First-principles data

- RuCuAl4 [P4/nmm], Pt substituting for Ru, 1 in 4: PBE density of states within about 0.4 eV of the Fermi level 0.420 states/eV per atom
- theta-Al2O3(1 0 0) surface [C2/m], 5.8 Å thick: HSE06@PBE ionization potential 8.4 eV
- Cd3S2Se [Imm2]: PBEsol volume 26 Å³ per atom
- cubic AgSe(1 1 0) surface [F-43m], 12.4 Å thick: PBEsol surface energy 0.3 J/m²
- orthorhombic MgAl [Pmma]: PBE density of states within about 0.4 eV of the Fermi level 0.398 states/eV per atom
- cubic ZrN(0 0 1) surface, 20.5 Å thick: r2SCAN work function 2.1 eV [experiment: ZrN (Fm-3m): work function = 3.9 eV]
- tetragonal HfZrSi2O8 [I-4m2], point defect Zr_Si^{0} (site 1 of 2), 36-atom simulation cell, with respect to the elemental phases: r2SCAN (remark: doubtful: it includes the strain energy of another functional's geometry) formation energy 1.1 eV
- 2H beta-GaSe, nanosheet, layer count 1: PBE+D3(BJ) electron affinity 3.8 eV [experiment: GaSe (phase not stated): electron affinity = 3.35 eV]
- orthorhombic ZrSiC2 [Pmc21]: PBE (remark: doubtful) density of states within about 0.2 eV of the Fermi level 0.032 states/eV per atom
- cubic PtS2(1 1 1) surface [Pa-3], 10.1 Å thick: r2SCAN surface energy 0.4 J/m²
- WN [P63mc], (11-20) surface, 8.7 Å film: PBE density of states within about 0.2 eV of the Fermi level 0.573 states/eV per atom
- monoclinic Ga2Al2NP3 [C2]: PBE lattice constant a 11.63 Å, lattice constant b 5.251 Å, lattice constant c 5.261 Å